Calculated properties

When Sc4ZrIn3 (space group I4/mmm, tetragonal) is calculated with r2SCAN, the plasma frequency is 2.67 eV, the rms band velocity at the Fermi level is 2.65 ×10⁵ m/s, the product of resistivity and mean free path is 20.1 ×10⁻¹⁶ Ω m², the minimum unscreened plasma frequency is 1.74 eV, the maximum plasma frequency is 3.03 eV and the resistivity–mean free path product along the best axis is 16.2 ×10⁻¹⁶ Ω m².